DFT results

TaZr<sub>5</sub>Ge<sub>4</sub> [P4/m], Sb substitutional on Ge, 1-in-12 replacement by r2SCAN+SOC (remark: doubtful: it includes the strain energy of another functional's geometry) -> energy of substitution 0.65 eV
Cu<sub>3</sub>SbTe<sub>4</sub> [Pmn2<sub>1</sub>], Bi substitutional on Sb, 1-in-4 replacement by DFT (r2SCAN) -> energy of substitution -0.06 eV
chalcopyrite InAgSe<sub>2</sub> [I-42d], P substitutional on In, 1-in-10 replacement by DFT (r2SCAN) -> energy of substitution 3.08 eV
AuBaO<sub>2</sub> [P6<sub>3</sub>/mmc], S substitutional on O, 1-in-16 replacement by DFT (r2SCAN) -> energy of substitution 1.36 eV
SnPb<sub>5</sub>Te<sub>6</sub> [P2/m], Sb substitutional on Te (site 2 of 4), 1-in-12 replacement by PET-OMat-S (machine-learned potential) -> energy of substitution 1.06 eV
GeSi12C3 [Cm], N substituting for C (site 1 of 3), 1 in 6 by DFT (r2SCAN) -> energy of substitution -0.97 eV
MoW<sub>2</sub>NbS<sub>8</sub> [P1], Ta substitutional on W (site 1 of 2), 1-in-6 replacement by r2SCAN+D3(BJ) -> energy of substitution -0.74 eV
SnZn<sub>5</sub>Ti<sub>2</sub> [Pbam], Ag substitutional on Zn (site 3 of 3), 1-in-20 replacement by GAM (remark: doubtful: it includes the strain energy of another functional's geometry) -> energy of substitution 0.66 eV
perovskite TiYO<sub>3</sub> [Pnma], Ge substitutional on O (4-fold site), 1-in-24 replacement by r2SCAN+D3(BJ) (remark: doubtful: it includes the strain energy of another functional's geometry) -> energy of substitution 8.68 eV
Ta<sub>2</sub>NbTi<sub>2</sub>C<sub>5</sub> [R-3m], W substitutional on Ti, 1-in-8 replacement by hybrid DFT (HSE06) (remark: doubtful: it includes the strain energy of another functional's geometry) -> energy of substitution 2.10 eV
ordered Hf<sub>0.5</sub>Zr<sub>0.5</sub>Zn [P4/mmm], Na substitutional on Zr, 1-in-8 replacement by mBEEF (remark: doubtful: it includes the strain energy of another functional's geometry) -> energy of substitution 1.69 eV
Tl<sub>2</sub>CaO<sub>4</sub> [Cmcm], Pb substitutional on Tl, 1-in-12 replacement by BEEF-vdW (remark: doubtful: it includes the strain energy of another functional's geometry) -> energy of substitution -0.81 eV
Pt2PdSi4 [R-3m], Ag substituting for Pt, 1 in 8 by r2SCAN+SOC (remark: doubtful: it includes the strain energy of another functional's geometry) -> energy of substitution 2.90 eV
MoZrSi<sub>4</sub>C<sub>6</sub> [Pmm2], Hf substitutional on Zr, 1-in-4 replacement by DFT-PBEsol -> energy of substitution -0.15 eV
Co<sub>3</sub>ZrHf<sub>2</sub> [P4/mmm], Ir substitutional on Co (14-fold site), 1-in-12 replacement by PET-OMat-S (machine-learned potential) -> energy of substitution -1.14 eV
NiLaSb [P6<sub>3</sub>/mmc], Bi substitutional on Sb, 1-in-8 replacement by mBEEF (remark: doubtful: it includes the strain energy of another functional's geometry) -> energy of substitution 0.75 eV
Ga<sub>5</sub>In<sub>4</sub>Zn [P1], Li substitutional on Ga (site 1 of 5), 1-in-15 replacement by hybrid DFT (HSE06) -> energy of substitution -0.52 eV
GaIn<sub>3</sub>P<sub>2</sub>As<sub>2</sub> [R3m], Sn substitutional on P (site 1 of 4), 1-in-12 replacement by DFT-PBEsol (remark: doubtful: it relaxed to a cell whose proportions differ from the given one's by over 8%) -> energy of substitution 1.56 eV
Li2In2STe3 [C2], I substituting for Te (site 1 of 2), 1 in 12 by hybrid DFT (HSE06) (remark: doubtful: it includes the strain energy of another functional's geometry) -> energy of substitution 0.95 eV
scheelite-type WBaO<sub>4</sub>, Ag substitutional on W, 1-in-4 replacement by hybrid DFT (HSE06) -> energy of substitution 15.37 eV
Mo<sub>2</sub>LaRbO<sub>8</sub> [P4/nnc], Ca substitutional on Rb, 1-in-4 replacement by GAM -> energy of substitution 0.35 eV
AlIn<sub>5</sub>As<sub>4</sub>Sb<sub>2</sub> [P3m1], Pb substitutional on In (site 2 of 5), 1-in-15 replacement by PET-OMAD-S (machine-learned potential) -> energy of substitution 1.04 eV
PtS [P4<sub>2</sub>/m], Cu substitutional on Pt (site 2 of 3), 1-in-16 replacement by DFT (r2SCAN) -> energy of substitution 0.74 eV
Ga<sub>4</sub>SrO<sub>7</sub> [C2/c], Sn substitutional on Ga (site 1 of 2), 1-in-8 replacement by DFT-PBEsol -> energy of substitution 2.18 eV